Calculated properties

rev-vdW-DF2 predicts that H2O on Al-terminated Al3Ti(110) has a d_min(O–Al), adsorbate O to surface Al of 2.08 Å and a d_O–H of the adsorbed species of 0.98 Å.
r2SCAN+rVV10 predicts that BuPO3H2 adsorbed on amorphous Al2O3 with 7.2 OH per nm² (0.45 intact molecules per nm²) (remark: one small patch, and a learned potential made the glass; the surface is metastable, as it has a lower form) has a d_min(O_ads-Al_surf) of 1.85 Å, a d_min(H···O) of O-H···O hydrogen bonds, adsorbate H to acceptor of 1.42 Å, a largest change in O–H bond distance upon adsorption of 0.115 Å and a largest change in P–O bond distance upon adsorption of -0.067 Å.
rev-vdW-DF2 predicts that COOH on the mixed aluminum/rhodium-terminated RhAl (110) surface has a d_min(O–Al), adsorbate O to surface Al of 1.90 Å, a d_min(C–Rh), adsorbate C to surface Rh of 2.02 Å, a d_min(C–Al), adsorbate C to surface Al of 2.50 Å, a d_max(O-C) within the adsorbate of 1.33 Å and a d_O–H of the adsorbed species of 0.98 Å.
r2SCAN+rVV10 gives W(CO)6 adsorbed on the clean NiAl(110) surface (1.08 intact molecules per nm²) (remark: at best metastable, as a reacted form is lower in r2SCAN+rVV10) a d_min(O_ads-Al_surf) of 1.96 Å, a d_min(C_ads-Ni_surf) of 1.82 Å, a largest change in W–C bond distance upon adsorption of 0.150 Å and a largest change in C–O bond distance upon adsorption of 0.101 Å.
rev-vdW-DF2 predicts that OSiO on the mixed aluminum/scandium-terminated Al3Sc (111) surface has a d_min(O–Al), adsorbate O to surface Al of 2.00 Å, a d_min(O–Sc), adsorbate O to surface Sc of 2.17 Å, a d_min(Si–Al), adsorbate Si to surface Al of 2.74 Å and a d_O–Si of the adsorbed species of 1.81 Å.
rev-vdW-DF2 predicts that atomic O adsorbed on Al-terminated θ-CuAl2(001) precovered with 13.7 O per nm² (in-plane cell area 1.46 nm²) (remark: the surface itself rearranges; the layer rearranges into a higher form than its reference, and a lower one may exist; the layer has a lower arrangement that the search missed; may include a further rebuilding of the surface) has a d_min(O–Al), adsorbate O to surface Al of 1.86 Å.
rev-vdW-DF2 predicts that atomic O adsorbed on Al-terminated RuAl(100) precovered with 14.0 O per nm² (in-plane cell area 1.07 nm²) (remark: the surface itself rearranges; the layer rearranges into a lower form than its reference; may include a further rebuilding of the surface) has a d_min(O–Al), adsorbate O to surface Al of 1.88 Å and a d_min(O–Ru), adsorbate O to surface Ru of 2.29 Å.